According to r2SCAN on r2SCAN+rVV10 geometries, α-quartz SiO2(0001) with 9.7 geminal silanols per nm² has a high-frequency dielectric constant along the surface normal at the centre of a thin slab of 2.4.